When the (001) face of Na2CdSnS4 (I-42m, no. 121) (d_slab = 9.9 Å) is calculated with PBE+D3(BJ), the conduction band minimum below the vacuum level is 5.67 eV.
We ran HSE06@PBE on a sheet of Ga4Te3S (remark: doubtful) and found that its conduction band minimum below the vacuum level is 4.16 eV.
We ran HSE06@PBE on a sheet of YCl3 (C2/m) (2 layers) and found that its conduction band minimum below the vacuum level is 2.86 eV.
When the (001) face of α-cristobalite-like carbon dioxide (d_slab = 16.9 Å) is calculated with LDA, the conduction band minimum below the vacuum level is 3.94 eV.